Calculated properties

RPBE//rev-vdW-DF2 gives the surface reaction MoF6_ads → MoF5_ads + F_ads on Mo(321) with 10.8 × 10¹⁴ cm⁻² of preadsorbed O (1.11 nm² cell) (remark: the layer rearranges into a higher form than its reference, and a lower one may exist; it may split as it lands; further bonds break past the saddle) an energy barrier for the surface reaction from the adsorbed initial state of 0.29 eV. optB88-vdW//rev-vdW-DF2 gives the reaction Ru(CH2CHCH2)2(cod)* → Ru(CH2CHCH2)(cod)* + CH2CHCH2* on Ru(0001) precovered with 10.1 H per nm² (1.59 nm² cell, cod: 1,5-cyclooctadiene) (remark: the same calculation in rev-vdW-DF2 missed its lab check on clean surfaces' barriers; the search may have missed a lower arrangement of the layer) an energy barrier for the surface reaction from the adsorbed initial state of 0.71 eV.